Calculated properties

* PbCdSe₂ in Pmc2₁: HSE12s lowest zone-centre optic mode frequency (negative when imaginary) 18.94 1/cm